Calculations on the reaction P-O + H2O → P-OH + H-O of one molecule with one P-O bond in phosphorus-doped oxide (PSG) with 1 P per 8 Si (Si32P4O74 cell) (at one 1.58 Å bond picked for a low transition state and for a low product, with the attacked P bonded to 4 O, and the leaving O to 1 P and 1 Si at an angle of 147° to the bond, in the product) with r²SCAN+rVV10 (remark: the glass is a bond-switching model; other bonds change too) yield an internuclear distance r between the attacked phosphorus and the leaving oxygen of 3.36 angstrom, a P(attacked)–O(molecule) distance of 1.57 angstrom, an interatomic distance between the reacting molecule's O and the migrating H of 2.51 angstrom and a leaving O–transferred H separation of 0.98 angstrom.
Calculations on the reaction P-O + H2O → P-OH + H-O of one molecule with one P-O bond in borophosphosilicate glass with three B and two P to 14 Si (modelled as Si28B6P4O75) (at one 1.56 Å bond picked as typical, with the attacked P bonded to 4 O, and the leaving O to 1 P and 1 Si at an angle of 151° to the bond, in the product) with r²SCAN+rVV10 (remark: the glass is a bond-switching model) yield an internuclear distance r between the attacked phosphorus and the leaving oxygen of 3.55 angstrom, a P(attacked)–O(molecule) distance of 1.57 angstrom, an interatomic distance between the reacting molecule's O and the migrating H of 3.97 angstrom and a leaving O–transferred H separation of 0.99 angstrom.